Simulation summary

Formula & Space group & System & Theory & Remark & Result \\
\hline
ferroelectric orthorhombic HfO$_{2}$ & - & Mg$_{\mathrm{Hf}}$, net magnetization 0 μB (q = 0), 1 μB (q = -1) & DD-r2SCAN & one charge is never the lowest (negative U); one vibration describes it poorly; such values missed their lab check & effective phonon energy (charge 0, along the 0/-1 configuration coordinate) 74 meV; Huang Rhys factor (charge -1, from the geometry of charge 0) 130; effective phonon energy (charge -1, along the 0/-1 configuration coordinate) 34 meV \\
the gas-phase abstraction Pt(CH3)2(CO)2 + NH2 → Pt(CH2)(CH3)(CO)2 + NH3 & - & - & PBE0-D3(BJ)//ωB97X-D3(BJ) & the same calculation in ωB97M-V missed its lab check on activation energies & activation enthalpy at 298 K (from separated reactants, doublet path) 11.8 kJ/mol \\
a-InGaZnO (In:Ga:Zn = 5:1:3) & - & In atom (neighbours O at 2.07, 2.09, 2.14 and 2.24 Å; H at 1.80 Å; nearest metal Zn at 2.92 Å; 1.8 Å from the defect) at interstitial H (charge -1; as H on metal; nearest metals In at 1.8 Å, In at 1.9 Å, Zn at 2.8 Å, Ga at 2.9 Å and Zn at 3.2 Å) & LAK on r2SCAN geometries & such values missed their lab check, which had only other elements; a learned potential made the glass; usually not the lowest form at this charge & quadrupole coupling C_Q of ¹¹⁵In -185 MHz; field-gradient asymmetry η 0.11 \\
hydroxylated wurtzite ZnO(0001), with 5.6 bridging OH per nm² & - & Sn atom (in C8H21N2Sn; bonded to 2 N and C, and to 2 O of the surface) of the adsorbed product of the step O-H* + Sn(tBu)(NMe2)3 → O-Sn(tBu)(NMe2)2* + HNMe2, coverage 0.92 per nm² & r2SCAN on r2SCAN+rVV10 geometries & the slab has an unscreened polarization field; the product may have lower forms & Bader charge of Sn (ground state) 2.04 e; Bader charge of Sn (with the core hole, counting its charge) 2.20 e; adsorbate's gain of Bader electrons with the core hole (which overstates the charge transfer) 0.34 \\
aqueous oxidation of the Si-Si bond of SiH2-SiH2 in the ring SiH2(SiH2)4 (a cluster model of amorphous silicon) by H2O2 & - & explicit solvation by 3 extra waters, 1 molar etchant, oxidation in more than one elementary step & PBE0-D3(BJ)/SMD//B3LYP-D4 & this method missed its lab check & Gibbs energy barrier at 25 °C (largest rise from the reactants or any minimum reached first) 117.3 kJ/mol; log10 of the Eyring rate per bond in s⁻¹ (25 °C, 1 mol/L of etchant) -7.8 \\
SiHCl3 adsorbed on Si-terminated CoSi2(111) precovered with 2.7 Me-amd per nm² & - & 1.49 nm² cell, Me-amd: N,N'-dimethylacetamidinate & rev-vdW-DF2 & this method missed its lab check on clean surfaces; the layer has a lower arrangement that the search missed & adsorption energy (negative if bound) -0.42 eV \\
H$_{2}$* → 2 H* on the Si-terminated (112) surface of tetragonal WSi$_{2}$ with 9.6 preadsorbed H atoms per nm² & - & simulation cell of 1.24 nm² in the surface plane & harmonic transition-state theory on r2SCAN+rVV10//rev-vdW-DF2 & the same calculation in rev-vdW-DF2 missed its lab check on clean surfaces' barriers & log10 of the forward rate constant in s⁻¹ (200 °C) -5.1; log10 of the forward rate constant in s⁻¹ (300 °C) -2.7; log10 of the forward rate constant in s⁻¹ (400 °C) -0.9; log10 of the reaction probability per collision from the gas (300 °C, if the layer doesn't block it) -13.7 \\
a single Pt adatom on Ir(111) under 1.5% of biaxial compression & - & - & r2SCAN+rVV10 & this method missed its lab check on metal adatoms & adsorption energy from the free atom (negative if bound) -5.143 eV \\
substitutionally Ge-doped MgZnO$_{2}$ (Pmc21), Ge_Zn on 3.12% of the Zn sites, 6.6×10²⁰ cm⁻³ & - & ordered alloy, neutral dopants (periodic supercell), pristine r2SCAN lattice, site symmetry C$_{s}$, spin-orbit coupling excluded & LAK on r2SCAN geometries & not checked against measurements; another form is close in energy, and other methods may prefer it & shift of the valence band edge on doping (aligned at the host's cores) -0.002 eV; spectral weight kept by the valence band edge 91 %; share of the valence band edge on Ge 0.0 % \\
Ni-Al compound Ni$_{2}$Al$_{3}$ & P$\bar{3}$m1, No. 164 & vacancy-mediated migration of Bi, substitutional on the Al site, paired with V_Al & r²SCAN & not checked against measurements; the host rearranges differently round the pair and the lone vacancy; in the lowest pair an atom of Ni has filled the Al vacancy and left its own site empty & solute-vacancy binding energy (positive if they attract) 1.21 eV \\
Ga$_{2}$O$_{3}$ (amorphous) & - & O atom (bonded to 3 Ga at 1.85 to 1.95 Å) (the 3rd highest in coupling of 3 such), quenched structure 6, no defects & r2SCAN with semicore states & such values missed their lab check; a learned potential made the glass & quadrupole coupling C_Q of ¹⁷O 2.28 MHz \\
wurtzite AlN & P63mc & Mg on Al's site next to Zr on Al's site, charge +1, spin 1/2, about Cs symmetry, nucleus: Mg with 4 N at 1.99 to 2.18 Å, part of the defect, 2.18 Å from the atom with the most spin & HSE06 & the isotropic part lacks core polarization & isotropic ²⁵Mg hyperfine coupling a 7.57 MHz; axial ²⁵Mg hyperfine coupling b (A∥ = a + 2b) -2.21 MHz \\